Calculated properties

Ti4CoNiAl5 (Pm), -3% biaxial strain in the (010) plane by DFT-PBEsol -> electronic DOS in a window of about ±0.4 eV centered on the Fermi energy 0.595 states/eV per atom, strain energy per atom 21.80 meV/atom, half-trace of the in-plane stress tensor (compression negative) -7.805 GPa
InSnBi (Pnma), +1.5% biaxial strain in the (010) plane by DFT-HSE06 -> electronic DOS in a window of about ±0.4 eV centered on the Fermi energy 0.487 states/eV per atom
Au7AgCuSn3 (Imm2), ε_[010] = +1.2%, uniaxial by DFT-r2SCAN -> electronic DOS in a window of about ±0.4 eV centered on the Fermi energy 0.300 states/eV per atom, strain energy per atom 0.345 meV/atom, longitudinal stress in uniaxial tension (+) or compression (−) 0.481 GPa
Sr4Ru2CoNiSi4 (Aem2) by DFT-HSE06 -> electronic DOS in a window of about ±0.4 eV centered on the Fermi energy 0.481 states/eV per atom
Nb4MoGe3 (I4/mcm) by vdW-DF-cx -> electronic DOS in a window of about ±0.4 eV centered on the Fermi energy 0.594 states/eV per atom
Ti6W5Al (Immm), ε_[100] = +1.5%, uniaxial by DFT-PBEsol -> electronic DOS in a window of about ±0.4 eV centered on the Fermi energy 1.103 states/eV per atom, strain energy per atom 1.416 meV/atom, longitudinal stress in uniaxial tension (+) or compression (−) 2.513 GPa
Zr2Fe2GeSb (I-42d), without spin polarization by DFT-PBEsol -> electronic DOS in a window of about ±0.4 eV centered on the Fermi energy 1.532 states/eV per atom, energy difference E − E(FM start) 70.12 meV per Fe atom
Ga2B5N6P (R3m), (0001) plane strained biaxially by -1% by DFT-r2SCAN -> electronic DOS in a window of about ±0.4 eV centered on the Fermi energy 0.040 states/eV per atom, strain energy per atom 3.157 meV/atom, half-trace of the in-plane stress tensor (compression negative) -5.764 GPa
ordered Mg3Si0.5Ge1.5 (Amm2) by TASK -> electronic DOS in a window of about ±0.4 eV centered on the Fermi energy 0.242 states/eV per atom
ScNbMnFe (F-43m) by TM -> electronic DOS in a window of about ±0.4 eV centered on the Fermi energy 0.999 states/eV per atom, spin polarisation in the vicinity of the Fermi level -19.81 %, maximum spin magnetic moment on a single atom 0.257 μB
Zr2Li3Ga (Fmmm) by DFT-PBEsol -> electronic DOS in a window of about ±0.4 eV centered on the Fermi energy 0.555 states/eV per atom
Pt5NiAs (P4/mmm) by DFT-r2SCAN -> electronic DOS in a window of about ±0.4 eV centered on the Fermi energy 0.833 states/eV per atom, maximum spin magnetic moment on a single atom 1.182 μB